a single Co adatom on Cu(100) with Ga in a quarter of its top layer by RPBE (remark: the same calculation in r2SCAN+rVV10 missed its lab check on metal adatoms; the added element's arrangement is assumed) -> adatom binding energy relative to the free atom (negative = bound) -2.687 eV